Simulation summary

Sr3PbO4 (Amm2); mBJ; mean electron effective mass 1.04 electron masses
CuAl4 (R-3m); DFT (PBEsol); resistivity times mean free path, ρλ (along c) 8.150 10⁻¹⁶ Ω m²
K2CaIBr3 (Cm); r2SCAN meta-GGA; lowest optical phonon at the zone centre (negative if imaginary) 41.45 cm⁻¹; mean electronic relative permittivity 2.887; long-wavelength refractive index (mean over directions) 1.699
PtSeTe (C2/m); rVV10; lowest optical phonon at the zone centre (negative if imaginary) 70.11 cm⁻¹